{"compound": "magnesium scandium boride MgSc2B6", "space_group": "P6/mmm", "system": "(10-10) surface plane, 14.0 Å thick film", "method": "PET-OMat-S (machine-learned potential)", "surface energy [J/m²]": 2.81}
{"compound": "LaPd5Al2 intermetallic", "space_group": "I4/mmm", "system": "(100) surface plane, 10.4 Å thick film", "method": "HSE", "remark": "doubtful: it includes the strain energy of another functional's geometry", "surface energy [J/m²]": 1.40}
{"compound": "Ag5SnSe6", "space_group": "C2/m", "system": "(010) surface, 11.6 Å film", "method": "r²SCAN", "surface energy [J/m²]": 0.47}
{"compound": "Pd2Cu3Ga8 intermetallic", "space_group": "Cmmm", "system": "(010) surface plane, 18.4 Å thick film", "method": "r²SCAN", "surface energy [J/m²]": 1.14}
{"compound": "Pt2Cu intermetallic", "space_group": "Cmcm", "system": "(001) surface plane, 7.7 Å thick film", "method": "GGA-PBEsol", "surface energy [J/m²]": 2.22}
{"compound": "InAu2Sb", "space_group": "Pmmn", "system": "(100) surface, 6.5 Å film", "method": "r²SCAN", "remark": "doubtful: it includes the strain energy of another functional's geometry", "surface energy [J/m²]": 0.68}
{"compound": "SrMgZn", "space_group": "P-6m2", "system": "(11-20) surface, 7.2 Å film", "method": "r²SCAN", "surface energy [J/m²]": 0.69}
{"compound": "Mg4La2IrRh intermetallic", "space_group": "Amm2", "system": "(010) surface plane, 4.1 Å thick film", "method": "GGA-PBEsol", "surface energy [J/m²]": 0.83}
{"compound": "Ga2PSb", "space_group": "I-42d", "system": "(110) surface plane, 12.3 Å thick film", "method": "HISS", "remark": "doubtful: it includes the strain energy of another functional's geometry", "surface energy [J/m²]": 0.73}
{"compound": "Na2TiTeO6", "space_group": "R-3", "system": "(11-20) surface plane, 8.1 Å thick film", "method": "HSE", "surface energy [J/m²]": 1.07}
{"compound": "strontium aluminum arsenide SrAl2As2", "space_group": "P63/mmc", "system": "(11-20) surface plane, 8.0 Å thick film", "method": "r²SCAN", "surface energy [J/m²]": 0.82}
{"compound": "titanium molybdenum carbide TiMoC", "space_group": "I41md", "system": "(110) surface plane, 7.5 Å thick film", "method": "r²SCAN", "surface energy [J/m²]": 2.92}
{"compound": "scandium hafnium silicide ScHf2Si2", "space_group": "P4/mbm", "system": "(100) surface plane, 3.5 Å thick film", "method": "TM", "remark": "doubtful: it includes the strain energy of another functional's geometry", "surface energy [J/m²]": 2.52}
{"compound": "lutetium cobalt hydride LuCoH3", "space_group": "Cmcm", "system": "(100) surface plane, 3.5 Å thick film", "method": "HSE", "remark": "doubtful: it includes the strain energy of another functional's geometry", "surface energy [J/m²]": 0.98}
{"compound": "Rh2O3", "space_group": "Pbcn", "system": "(100) surface, 3.6 Å film", "method": "HSE", "surface energy [J/m²]": 1.30}
{"compound": "VZrCN", "space_group": "R-3m", "system": "(11-20) surface plane, 4.6 Å thick film", "method": "r²SCAN", "surface energy [J/m²]": 2.74}
{"compound": "FePt5 intermetallic", "space_group": "P-62m", "system": "(10-10) surface plane, 4.1 Å thick film", "method": "HSE03", "remark": "doubtful: it includes the strain energy of another functional's geometry", "surface energy [J/m²]": 1.99}
{"compound": "Nb2Cu intermetallic", "space_group": "I4/mcm", "system": "(101) surface plane, 9.5 Å thick film", "method": "CHGNet 0.3.0 (machine-learned potential)", "surface energy [J/m²]": 1.70}
{"compound": "tantalum zinc nitride Ta3Zn2N", "space_group": "P4132", "system": "(001) surface plane, 5.2 Å thick film", "method": "r²SCAN", "surface energy [J/m²]": 2.82}
{"compound": "LaRuNiGa2 intermetallic", "space_group": "P4/nmm", "system": "(100) surface plane, 6.5 Å thick film", "method": "HSE", "remark": "doubtful: it includes the strain energy of another functional's geometry", "surface energy [J/m²]": 1.40}
{"compound": "Sr2Cu2ZnO2Se2", "space_group": "I4/mmm", "system": "(100) surface, 4.0 Å film", "method": "GGA-PBEsol", "surface energy [J/m²]": 0.79}
{"compound": "tantalum niobium oxide TaNb2O6", "space_group": "P42/mnm", "system": "(001) surface plane, 13.1 Å thick film", "method": "r2SCAN+D3(BJ)", "surface energy [J/m²]": 1.58}
{"compound": "Hf5CN4", "space_group": "C2/m", "system": "(110) surface plane, 12.1 Å thick film", "method": "SevenNet-l3i5 (machine-learned potential)", "surface energy [J/m²]": 2.28}
{"compound": "IrRh2In4 intermetallic", "space_group": "R-3m", "system": "(10-11) surface plane, 11.5 Å thick film", "method": "SCAN+rVV10", "remark": "doubtful: it includes the strain energy of another functional's geometry", "surface energy [J/m²]": 1.54}